Formula & Symmetry & Case & Method & Remark & Equilibrium activation energy of diffusion by Nb vacancies, from its most stable site (Nb-rich) [eV] & Equilibrium activation energy of diffusion by Nb vacancies, from its most stable site (N-rich) [eV] \\
\hline
tetragonal Nb$_{4}$N$_{3}$ & I4/mmm & solute Pd atoms, Δμ$_{i}$ ≤ 0 and vacancy E$_{f}$ ≥ 0 as the only bounds on the rich limits, no limits from other compounds & optB86b-vdW on r2SCAN geometries & the same calculation in r2SCAN missed its lab check & 5.11 & 3.10 \\